DFT results

monoclinic Tl4ZnHgSn2S8 (P2) | DD-RSH-CAM | computed energy gap: 2.74 eV
cubic ZrRhAs (F-43m), (110) surface, 10.7 Å film | r2SCAN+rVV10 (remark: doubtful: the gap is so narrow that the bands may be crossed or inverted) | computed energy gap: 0.09 eV